{"compound": "clean bixbyite In2O3(111)", "system": "reaction In(OiPr)3* + 3 H* (on O) → In vacancy holding 3 H + In(OiPr)3(g) at a top In atom (originally bonded to 5 O), 1.78 nm² cell", "method": "rev-vdW-DF2//r2SCAN+rVV10", "remark": "not checked against measurements; a state may be metastable", "energy to desorb the etch product [eV]": 3.77}
{"compound": "HfF4(100) with one added HfF4 unit", "system": "reaction HfBr3* + F* → HfFBr3(g) at the added Hf atom (originally bonded to 6 F), 1.52 nm² cell", "method": "rev-vdW-DF2//r2SCAN+rVV10", "remark": "not checked against measurements", "energy to desorb the etch product [eV]": 1.19}
{"compound": "fluorinated monoclinic ZrO2(-111), with 18.0 F per nm²", "system": "reaction Zr(PMe3)* + 4 F* → Zr vacancy + ZrF4(PMe3)(g) at a top Zr atom (originally bonded to already come out onto the surface, 6.4 Å from its site, and has 6 F), in a rebuilt form of the surface, 1.33 nm² cell", "method": "RPBE//r2SCAN+rVV10", "remark": "not checked against measurements; a state may be metastable; the surface has many rebuilt forms, and lower ones may exist; the surface is metastable, as it has a lower form", "energy to desorb the etch product [eV]": 0.06}
{"compound": "clean wurtzite ZnO(10-10) surface", "system": "reaction ZnCl2(N2H4)2* + 2 H* (on O) → Zn vacancy holding 2 H + ZnCl2(N2H4)2(g) at a top Zn atom (originally bonded to 3 O), 1.34 nm² cell", "method": "RPBE//r2SCAN+rVV10", "remark": "not checked against measurements; a state may be metastable; the last uptake includes an O atom's return to its site", "energy to desorb the etch product [eV]": 1.48}
{"compound": "α-Al2O3(0001) slab with a fluorinated surface holding 15.3 F per nm²", "system": "reaction AlH* + 2 F* → Al vacancy + AlHF2(g) at a top Al atom (originally bonded to 3 O and 3 F), 1.37 nm² cell", "method": "r2SCAN+rVV10", "remark": "not checked against measurements", "energy to desorb the etch product [eV]": 4.27}
{"compound": "α-AlF3(01-12) at its fivefold site", "system": "reaction Al(NH3)2* + 3 F* → Al vacancy + AlF3(NH3)2(g) at a top Al atom (originally bonded to 5 F), 1.92 nm² cell", "method": "r2SCAN+rVV10", "remark": "not checked against measurements; a state may be metastable", "energy to desorb the etch product [eV]": 5.03}
{"compound": "fluorine-terminated m-ZrO2(-111) with a F surface density of 18.0 nm⁻²", "system": "reaction Zr(OCH3)4* → Zr vacancy + Zr(OCH3)4(g) at a top Zr atom (originally bonded to already come out onto the surface, 6.4 Å from its site, and has 6 F), in a rebuilt form of the surface, 1.33 nm² cell", "method": "ωB97M-V//r2SCAN+rVV10", "remark": "not checked against measurements; includes a rearrangement of the surface; the surface has many rebuilt forms, and lower ones may exist; the surface is metastable, as it has a lower form", "energy to desorb the etch product [eV]": 3.99}
{"compound": "amorphous HfO2 with 6.7 F/nm²", "system": "reaction Hf(CH3)* + 3 F* → Hf vacancy + HfF3(CH3)(g) at a top Hf atom (originally bonded to 5 F and 1 O), 1.19 nm² cell", "method": "r2SCAN+rVV10", "remark": "not checked against measurements; one patch of a glass that a learned potential made; the surface is metastable, as it has a lower form", "energy to desorb the etch product [eV]": 4.25}
{"compound": "amorphous HfOF2", "system": "reaction Hf(CH3)2* + 2 F* → Hf vacancy + HfF2(CH3)2(g) at a top Hf atom (originally bonded to 6 F), 1.39 nm² cell", "method": "ωB97M-V//r2SCAN+rVV10", "remark": "not checked against measurements; one site of one small amorphous model", "energy to desorb the etch product [eV]": 2.80}
{"compound": "amorphous-state AlOF", "system": "reaction Al(hfac)* + 2 F* → Al vacancy + AlF2(hfac)(g) at a top Al atom (originally bonded to 4 F and 2 O), in a rebuilt form of the surface, 1.39 nm² cell", "method": "ωB97M-V//r2SCAN+rVV10", "remark": "not checked against measurements; a state may be metastable; one site of one small amorphous model", "energy to desorb the etch product [eV]": 4.89}
{"compound": "(-111) face of β-ZrF4", "system": "reaction Zr(C2H5)2* + 2 F* → Zr vacancy + ZrF2(C2H5)2(g) at a top Zr atom (originally bonded to 6 F), 1.80 nm² cell", "method": "HSE06-D3(BJ)//r2SCAN+rVV10", "remark": "not checked against measurements", "energy to desorb the etch product [eV]": 2.23}
{"compound": "(10-14)-oriented NiCl2 surface", "system": "reaction Ni(THF)* + 2 Cl* → Ni vacancy + NiCl2(THF)(g) at a top Ni atom (originally bonded to 5 Cl), 1.44 nm² cell", "method": "r2SCAN+rVV10", "remark": "not checked against measurements", "energy to desorb the etch product [eV]": 3.46}